Formula  System  Theory  Remark  E<sub>b</sub> (>0 bound) vs. interstitial H at 4.5 Å in a-Si<sub>2</sub>N<sub>2</sub>O, E<sub>F</sub> = E<sub>VBM</sub>(Si) [eV]
Si dangling bond backed by N_2O, with added H, in the interface region of Si<sub>2</sub>N<sub>2</sub>O on a Si(001) substrate  z = 3.4 Å into amorphous Si<sub>2</sub>N<sub>2</sub>O, with z = 0 at interface 2  HSE06 hybrid DFT  one site in one model; a lower structure may be missing; a form with H as a separate proton is probably lower; not checked against measurements  -1.76